formula  symmetry  case  lab value  functional  remark  result
MoGeSi  I4mm, No. 107  (110) slab, film thickness 11.5 Å  -  WC  doubtful: it includes the strain energy of another functional's geometry  surface energy 2.16 J/m2
Rh3Si2  -  thin film exposing the (0001) face, ≈10-Å-thick layer  -  PBEsol  -  work function 4.64 eV
YIn3N4  Pm-3m, No. 221  O_N center (next to 4 In and 2 Y), 1 out of 16  -  r²SCAN  -  density of states within about 0.4 eV of the Fermi level 0.048 states/eV per atom
ScTiN2  P3m1  S substituting for N (site 1 of 6), 16.7% S  -  PBEsol  -  lattice constant a 3.121 Å; lattice constant c 15.69 Å; mean distance from the doped site to its 6 nearest neighbours 2.537 Å; change in volume per atom 8.840 %
4H-Ag  -  Pt_Ag center (site 1 of 2), dopant: Pt, 2.78%  -  PBE  doubtful  density of states within about 0.4 eV of the Fermi level 0.293 states/eV per atom
InGaS2  R3m, No. 160  neutral V_In center, 28-atom supercell, referenced to the pure elements  -  MACE-MPA-0 (machine-learned potential)  doubtful: it includes the strain energy of another functional's geometry  formation energy 2.09 eV
WTe2  -  nanosheet  -  LDA  -  electron affinity 3.73 eV
SnSi7C8  Cm, No. 8  -  -  GFN1-xTB (tight binding)  -  bulk modulus 198 GPa
BaSrCa8  P4/m  (110) surface, 18.6 Å film  -  r²SCAN  doubtful: it includes the strain energy of another functional's geometry  surface energy 0.57 J/m2
AuAlC2N4  C2/m, No. 12  (010) slab, film thickness 7.9 Å  -  PBE  -  surface energy 0.10 J/m2
MgZnO2  P3m1, No. 156  neutral Zn_Mg center (site 2 of 2), 32-atom supercell, referenced to the pure elements  -  PET-MAD-S 1.6 (machine-learned potential)  -  formation energy 2.40 eV
A-type Y2O3  P-3m1, No. 164  (0001) slab, film thickness 5.9 Å  Y2O3 (Ia-3): electron affinity 1.84 eV  r²SCAN  -  electron affinity 2.17 eV
Na4GeO3  Cc, No. 9  -  -  SevenNet-0 (machine-learned potential)  -  formation energy -1.48 eV/atom
wurtzite CdSe  P6_3mc, No. 186  (11-20) slab, film thickness 4.3 Å  CdSe (wurtzite, P63mc): ionisation energy 6.5 eV  HSE06@PBE  -  ionization energy 6.46 eV
GeSn2S3Se3  Cm, No. 8  nanosheet, thickness of 2 layers  -  r2SCAN+rVV10  -  mean electron effective mass 0.35 m_e
CdCl2  R-3m, No. 166  Sb_Cd center, dopant: Sb, 25%  -  PBE  -  net spin moment of the cell 1 μB; largest spin moment on one atom 0.335 μB
Pd6ZnHg  P-6m2, No. 187  -  -  PBE  doubtful  density of states within about 0.4 eV of the Fermi level 0.805 states/eV per atom
Ba2TiNbO6  P4/mmm, No. 123  -  -  PBEsol  -  density of states within about 0.4 eV of the Fermi level 0.213 states/eV per atom
NiAu  R-3m, No. 166  (10-10) slab, film thickness 6.5 Å  -  PBEsol  -  net magnetic moment 0.31 μB/atom
TaSnS4  P2/m, No. 10  nanosheet, thickness of 2 layers  -  PBE+D3(BJ)  -  density of states within about 0.2 eV of the Fermi level 0.405 states/eV per atom
Al3As2Sb  P3m1, No. 156  Ge_Sb center, 1 out of 4  -  r2SCANh  -  calculated gap between filled and empty levels 0.000 eV
CoNiCu  Imm2, No. 44  (010) slab, film thickness 8.8 Å  -  optB88-vdW  -  work function 4.74 eV
LaMnSi2  Cmcm, No. 63  (001) slab, film thickness 4.0 Å  -  PBE  -  density of states within about 0.2 eV of the Fermi level 0.645 states/eV per atom; spin polarisation near the Fermi level -14.00 %; largest spin moment on one atom 3.175 μB
TaMoN2  P-3m1, No. 164  (10-10) slab, film thickness 5.0 Å  -  PBEsol  -  mean distance to the nearest neighbour 2.105 Å; distance between the film's outermost nuclei 3.747 Å; shortest distance between two atoms 2.095 Å
Sc2GaAlO6  R3  Zn substituting for Ga, 1 in 4  -  PBEsol  -  net spin moment of the cell 1 μB; largest spin moment on one atom 0.112 μB
W2Co3Ir  R-3m, No. 166  -  -  PET-OMat-S (machine-learned potential)  -  elastic Debye temperature 391.5 K
BaCaTi2O6  Amm2  -  -  PBEsol  -  lattice constant a 7.774 Å; lattice constant b 5.555 Å; lattice constant c 5.609 Å
WSSe  R3m, No. 160  nanosheet, thickness of 2 layers  -  r²SCAN  doubtful  ionization energy 4.50 eV
B1 ScN  -  (001) slab, film thickness 11.3 Å  -  PBEsol  doubtful: it includes the strain energy of another functional's geometry  surface energy 1.38 J/m2
rock-salt KCl  Fm-3m  -  electronic permittivity 2.1 (table mostly at 300 K), refractive index 1.4904 (sylvine, at 589.3 nm, 298 K)  PBEsol  -  mean electronic relative permittivity 2.386; long-wavelength refractive index (mean over directions) 1.545; birefringence (extraordinary less ordinary index) 0.000
Mn2Pt2SnSb  R3m  -  -  PBE  doubtful: it includes the strain energy of another functional's geometry  formation energy -0.27 eV/atom
tetragonal BaFe2As2  -  (100) slab, film thickness 7.9 Å  -  PBE  doubtful  surface energy 1.14 J/m2